First-principles data

[WC] ordered In0.8Al0.2P0.8Sb0.2 (No. 44): calculated lowest direct band-gap energy E_dir = 0.181 eV
[evGW@r²SCAN] scheelite-type rubidium perrhenate, biaxial ε_∥ = +2%, (100) plane: calculated lowest direct band-gap energy E_dir = 8.430 eV